Crystal; Space group; Method; Density of states within about 0.2 eV of the Fermi level [states/eV per atom]
W3Ir; Pm-3n; DFT (LDA); 0.972